First-principles data

With the study of a defect in HSE06 (on r2SCAN's structures), we obtain for the W_{Ga} defect in β-Ga2O3 an EC − ED (HSE06) of 0.32 eV and an ionisation energy of the defect's deepest level with respect to the nearer band edge (HSE06) of 1.68 eV.